Calculated properties

formula	system	theory	d(Ge–Ge) at the TS (bond formed) [Å]	TS distance between the H and Ge atoms that become bonded [Å]	R(Ge-H) in the transition-state geometry, bond broken [Å]	lower limit of the transition-state imaginary frequency [cm^-1]
clean Ge(001)-2×1	reaction GeH3C4H9(g) → GeH2C4H9* + H* (dissociative adsorption) at neighbouring atoms of two dimers in one row (bare Ge and bare Ge), 2.56 nm² cell	r2SCAN+rVV10	2.97	1.76	1.82	292